Calculations on the band of the skeletal bend at C bonded to three C and Pt (mixed with the skeletal bend at Ir bonded to C and 9 Ir; skeletal bend at CH bonded to two C, Ir and Pt; the highest in wavenumber of 3 such; one mode per cell) at the reacting site after the step Pt(MeCp)Me3 → C9H15Pt* + H* (Pt(MeCp)Me3 dissociates at a C-H bond of the ring's methyl) on bare Ir(111) (1.0 nm² cell) with r2SCAN+rVV10 (remark: the product may have lower forms) yield a share of the named motion in the band of 21 %.
Calculations on the band of the antisymmetric Si-C stretch of CH3 bonded to Si (mixed with the rock of CH3 bonded to Si; skeletal bend at Si bonded to two C, N and O; one mode per cell) at the reacting site before the step O-H* + O-SiMe2(NMe2)* → (O)2SiMe2* + HNMe2 (earlier: SiMe2(NMe2)2 binds at O-H and loses NMe2 as HNMe2) on amorphous SiO2 with 4.1 OH per nm² (1.5 nm² cell) with r2SCAN+rVV10 (remark: one small patch, and a learned potential made the glass) yield a share of the named motion in the band of 52 %.
Calculations on the band of the twist of NH2 bonded to Ru and Si (mixed with the rock of CH3 bonded to C; 2 modes per cell) at the reacting site after the step Ru(dmbd)(CO)3 → Ru(dmbd)(CO)2* + CO (dmbd = 2,3-dimethylbutadiene) on β-Si3N4(0001) with 6.0 NH2 and 6.0 NH per nm² (1.5 nm² cell) with r2SCAN+rVV10 (remark: the product may have lower forms) yield a share of the named motion in the band of 29 %.